Computed values

Re migration by the vacancy mechanism in Mo (Im-3m) (path: the lowest for long-range travel, on Mo's site, paired with a vacancy of Mo) was studied in r²SCAN (remark: a rival form or path lies close; the same calculation in PBEsol missed its lab check), where its ΔV_m (> 0 if the migration barrier rises under compression) equals 0.3 Å^3, its rate of change of the diffusion barrier with equibiaxial tensile strain in the (110) plane, lowest value over orientations equals -26 meV/%, its biaxial strain sensitivity of the activation energy for migration, (110) plane, tension positive, signed maximum over orientations equals 16 meV/% and its slope of the hopping barrier versus tensile strain for uniaxial loading along [100] equals -2 meV/%.
Within HSE06, Au migration by the interstitial mechanism in HfZrO4 (Pc) (an ordered alloy, path: the lowest for long-range travel along one line, charge +3) (remark: depends on the cell's size; a rival form or path lies close; not checked against measurements) is found to have a ΔV_m (> 0 if the migration barrier rises under compression) of -2.1 Å^3, a dE_m/dε for in-plane biaxial strain, (001) plane (ε > 0 in tension) of 194 meV/% and a slope of the hopping barrier versus tensile strain for uniaxial loading along [100] of 69 meV/%.